Task: estimate the scalar-relativistic r²SCAN result for an isolated neutral Rb–Cs atom pair (lowest electronic state found, relative to the separate atoms) (remark: not checked against measurements).
Answer: energy relative to the separated atoms at R = 3.75 Å -0.109 eV

Task: estimate the scalar-relativistic LDA result for an isolated neutral Mn–Lu atom pair (lowest electronic state found, relative to the separate atoms) (remark: not checked against measurements).
Answer: energy relative to the separated atoms at R = 1.3 Å 21.31 eV, energy relative to the separated atoms at R = 1.4 Å 11.38 eV, energy relative to the separated atoms at R = 1.5 Å 5.741 eV, energy relative to the separated atoms at R = 1.6 Å 2.208 eV, energy relative to the separated atoms at R = 1.8 Å -0.886 eV and energy relative to the separated atoms at R = 2 Å -1.814 eV

Task: estimate the scalar-relativistic LDA result for an isolated neutral Na–Cs atom pair (lowest electronic state found, relative to the separate atoms) (remark: not checked against measurements).
Answer: energy relative to the separated atoms at R = 1.2 Å 51.14 eV, energy relative to the separated atoms at R = 1.3 Å 36.78 eV, energy relative to the separated atoms at R = 1.4 Å 26.67 eV, energy relative to the separated atoms at R = 1.5 Å 19.32 eV, energy relative to the separated atoms at R = 1.6 Å 13.93 eV and energy relative to the separated atoms at R = 1.8 Å 7.165 eV

Q: What does scalar-relativistic ωB97M-V give for an isolated neutral Si–Ca atom pair (lowest electronic state found, relative to the separate atoms) (remark: not checked against measurements)?
A: The energy relative to the separated atoms at R = 0.15 Å is 9940.5 eV, the energy relative to the separated atoms at R = 0.2 Å is 5703.5 eV, the energy relative to the separated atoms at R = 0.25 Å is 3599.4 eV, the energy relative to the separated atoms at R = 0.3 Å is 2465.0 eV, the energy relative to the separated atoms at R = 0.35 Å is 1755.9 eV and the energy relative to the separated atoms at R = 0.4 Å is 1240.2 eV.